First-principles data

We ran r2SCAN+rVV10 on the non-polar Pbcn phase of ZrO2 with 12.5% of the cations replaced by Sc and 12.5% by Ta (stress-free, Zr24Sc4Ta4O64 SQS supercell, one configuration) (remark: not checked against measurements) and found that its shortest pseudocubic lattice parameter is 4.949 Å, its second-longest pseudocubic lattice parameter is 5.187 Å and its maximum pseudocubic lattice parameter is 5.668 Å.
When an ordered monolayer of the thiol C12H26S (R-SH → RS* + H*, R = dodecyl, H* on a surface anion) on bare GaN(10-10) surface (Γ = 3.04 molecules nm⁻², 1/cell) is calculated with BEEF-vdW on rev-vdW-DF2 geometries (remark: this kind of calculation missed its lab check; such changes were mostly too negative), the work function change upon coating (vacuum level shift, no band bending) is -0.03 eV.